formula & space group & case & theory & mean outward shift of the defect site's first shell of neighbours [Å] & largest shift of a host atom [Å] \\
\hline
monoclinic Ag$_{2}$GaAl$_{6}$ & C2/m, no. 12 & neutral $\mathrm{Ga_{Al}}$ (next to 4 Ag, 7 Al and 1 Ga), cell size N$_{atoms}$ = 27 & DFT (r2SCAN) & 0.012 & 0.071 \\
tetragonal Ti$_{3}$Ru$_{2}$Au & P4/mmm, no. 123 & neutral $\mathrm{Ti_{Au}}$, cell size N$_{atoms}$ = 24 & DFT (r2SCAN) & -0.010 & 0.043 \\
rhombohedral Nb$_{5}$C$_{4}$N & R$\bar{3}$m, no. 166 & neutral $\mathrm{N_{C}}$ (site 2 of 2), cell size N$_{atoms}$ = 40 & DFT (r2SCAN) & 0.041 & 0.049 \\
KAsS3 & P21 & neutral S-on-As antisite, 30-atom cell & DFT (r2SCAN) & 0.072 & 0.415 \\
PbCd2Hg2Se5 & P1 & neutral Cd vacancy (site 1 of 2), 30-atom cell & DFT-PBEsol & -0.146 & 0.356 \\
Ba3RuCu2O9 & P-3m1 & neutral Ba vacancy (site 1 of 2), 30-atom cell & DFT (r2SCAN) & 0.032 & 0.166 \\
cubic Mg$_{2}$NiAg & Fm$\bar{3}$m, no. 225 & neutral $\mathrm{V_{Mg}}$, cell size N$_{atoms}$ = 32 & DFT (r2SCAN) & -0.147 & 0.286 \\
monoclinic K$_{2}$H$_{6}$CoP$_{2}$O$_{8}$ & C2/m, no. 12 & neutral $\mathrm{V_{H}}$ (next to 1 P), cell size N$_{atoms}$ = 38 & DFT (r2SCAN) & -0.010 & 0.065 \\
tetragonal Ti$_{2}$NbGe$_{2}$ & P4/mbm, no. 127 & neutral $\mathrm{Nb_{Ti}}$, cell size N$_{atoms}$ = 40 & DFT (r2SCAN) & 0.027 & 0.041 \\
monoclinic Ti$_{3}$Pt$_{4}$Si$_{4}$ & C2/m, no. 12 & neutral $\mathrm{V_{Ti}}$ (14-fold site), cell size N$_{atoms}$ = 33 & DFT (r2SCAN) & -0.010 & 0.093 \\
Ga3Al3P4As2 & Cm & neutral P vacancy (site 2 of 4), 36-atom cell & DFT (r2SCAN) & -0.144 & 0.388 \\
triclinic Hf$_{2}$Mo$_{2}$C$_{3}$ & P$\bar{1}$, no. 2 & neutral $\mathrm{V_{C}}$ (next to 3 Hf and 3 Mo), cell size N$_{atoms}$ = 35 & DFT (r2SCAN) & 0.043 & 0.077 \\
RbBeCl3 & C2/m & neutral Cl vacancy (4-fold site), 30-atom cell & hybrid DFT (HSE06) & -0.134 & 0.198 \\
tetragonal CaIrAl$_{4}$Si$_{2}$ & P4/mmm, no. 123 & neutral $\mathrm{Si_{Al}}$, cell size N$_{atoms}$ = 32 & DFT (r2SCAN) & -0.012 & 0.077 \\
tetragonal Ag$_{2}$CuVTe$_{4}$ & P$\bar{4}$2m, no. 111 & neutral $\mathrm{v_{Cu}}$, cell size N$_{atoms}$ = 32 & DFT (r2SCAN) & -0.166 & 0.171 \\
tetragonal Mg$_{2}$IrSi$_{2}$ & P4/mbm, no. 127 & neutral $\mathrm{V_{Ir}}$, cell size N$_{atoms}$ = 40 & DFT (r2SCAN) & -0.044 & 0.113 \\
tetragonal CaPtAuAl$_{2}$ & P4/nmm, no. 129 & neutral $\mathrm{Ca_{Au}}$, cell size N$_{atoms}$ = 30 & DFT (r2SCAN) & 0.298 & 0.315 \\
cubic BeO (beryllium monoxide) & Pm$\bar{3}$n, no. 223 & neutral $\mathrm{V_{O}}$, cell size N$_{atoms}$ = 48 & hybrid DFT (HSE06) & -0.043 & 0.070 \\
rhombohedral La$_{8}$Ge$_{3}$Se$_{5}$ & R$\bar{3}$m, no. 166 & neutral $\mathrm{V_{Ge}}$, cell size N$_{atoms}$ = 32 & DFT (r2SCAN) & 0.050 & 0.072 \\
FeAsO4 & C2 & neutral As-on-Fe antisite, 24-atom cell & DFT-PBEsol & -0.036 & 0.675 \\
rhombohedral SrPt$_{3}$ & R$\bar{3}$m, no. 166 & neutral $\mathrm{V_{Sr}}$ (16-fold site), cell size N$_{atoms}$ = 36 & DFT (r2SCAN) & -0.044 & 0.244 \\
monoclinic In$_{3}$Ga$_{4}$P$_{5}$As$_{2}$ & Cm, no. 8 & neutral $\mathrm{P_{As}}$ (next to 1 Ga and 3 In), cell size N$_{atoms}$ = 42 & DFT (r2SCAN) & -0.061 & 0.062 \\
InAlB2N4 & Pm & neutral Al-on-In antisite, 32-atom cell & DFT (r2SCAN) & -0.182 & 0.218 \\
tetragonal CuZnCr$_{4}$S$_{8}$ & I$\bar{4}$m2, no. 119 & neutral $\mathrm{V_{Cr}}$, cell size N$_{atoms}$ = 28 & DFT (r2SCAN) & 0.087 & 0.133 \\